DFT results

Formula & Symmetry & Case & Theory & Cell parameter a [angstrom] & Lattice constant b [angstrom] & Lattice parameter c [angstrom] & Mean distance between the dopant and its 4 nearest neighbours [angstrom] & Atomic volume change ΔΩ/Ω$_{0}$ [%] \\
\hline
Si8C5Ge3 & Cm & As substituting for Ge (site 1 of 3), 1 in 6 & r2SCAN & 21.97 & 3.331 & 6.032 & 2.321 & -0.017 \\